Simulation summary

P on C's site near the interface of SiO2 on the polar faces of 4H-SiC, 1.2 Å into the 4H-SiC from interface 1, the Si face, (0001), of 4H-SiC against SiO2, at a site bonded to 4 Si by TASK (remark: one site in one model; shallow levels aren't counted) → energetically favoured defect charge q throughout the energy gap of 4H-SiC 1 e